| Compound | Symmetry | Case | Functional | Remark | Result |
|---|---|---|---|---|---|
| monoclinic CuBO2 | #15 | - | r2SCAN+rVV10 | - | calculated band gap 2.12 eV |
| trigonal BiMgTlBr6 | #149 | - | DFT (PBEsol) | - | directionally averaged hole effective mass (harmonic mean) 1.865 m_e; shear modulus (VRH average) 6.06 GPa; Young's modulus (Voigt–Reuss–Hill average) 16.20 GPa; elastic tensor component C11 32.86 GPa; elastic tensor component C12 19.06 GPa |
| ZrRhP | F-43m | - | BLYP | - | elastic tensor component C44 66.20 GPa; polycrystalline Poisson's ratio ν (Hill average) 0.339; longitudinal acoustic velocity (polycrystalline average) 5.684 km/s; transverse acoustic velocity vT in polycrystalline form 2.803 km/s; θD^el 351.8 K |
| tetragonal Ag2Cu2Ca | #139 | - | DFT (PBEsol) | - | lowest optical-branch frequency at the BZ center (negative for an imaginary mode) 103.7 1/cm; basal-plane ρe-ph at 300 K 7.521 μΩ cm; phonon-induced electrical resistivity in the c direction at 300 K 6.070 μΩ cm; dimensionless electron–phonon coupling λel-ph 0.193; electronic mean free path at T = 300 K 20.73 nm |
| tetragonal ScAgGeS4 | #82 | with the lattice vectors of AgAlGeS4 | DFT-LDA | - | calculated minimum direct energy gap 1.783 eV |
| WMoSe4 | P-6m2 | - | PBEsol+DMFT | - | largest lasting magnetic moment of any d shell in the paramagnetic regime 0.027 Bohr magnetons; largest equal-time local magnetic moment of any d shell 1.756 Bohr magnetons |
| trigonal SrSbPO6 | #149 | - | optPBE-vdW | without LO-TO splitting | ω_max(Γ) 723 1/cm |
| monoclinic Bi3Ca6IBr2 | #12 | - | HSE06 hybrid DFT | - | electron effective mass m* 0.21 m_e |
| cubic Mn4PtCo3 | #229 | - | DFT (PBEsol) | - | elastic tensor component C44 134.8 GPa; highest spin magnetic moment among all atomic sites 3.059 Bohr magnetons; polycrystalline Poisson's ratio ν (Hill average) 0.291; longitudinal acoustic velocity (polycrystalline average) 5.853 km/s; transverse acoustic velocity vT in polycrystalline form 3.177 km/s; θD^el 460.0 K |
| tetragonal Co2MnMg | #123 | -2.25% biaxial (001) strain at constant perpendicular cell length | r2SCAN meta-GGA | - | calculated band gap 0.00 eV |
| monoclinic Au5Pt | #12 | under an applied pressure of 8 GPa | PET-MAD-S 1.6 (machine-learned potential) | without LO-TO splitting | ω_max(Γ) 169 1/cm |
| rhombohedral Zn2HgCdO4 | #160 | - | DFT (PBEsol) | without LO-TO splitting | ω_max(Γ) 558 1/cm |
| tetragonal Ga2Se2Te | #109 | - | HSE06 hybrid DFT | without LO-TO splitting | ω_max(Γ) 288 1/cm |
| hexagonal Ca2Zn2SiAl | #187 | - | DFT (PBEsol) | - | D_calc 3.550 g/cm³; avg. NN distance rNN 2.717 angstrom; cell parameter a 4.343 angstrom; c-axis length 7.618 angstrom; average distance from the Al site to its 3 nearest neighbors 2.507 angstrom |
| monoclinic PtTeI2 | #11 | - | HSE06 hybrid DFT | - | calculated band gap 1.09 eV |
| tetragonal NiTiNb2 | #99 | - | WC | doubtful: it includes the strain energy of another functional's geometry | formation enthalpy -0.10 eV per atom |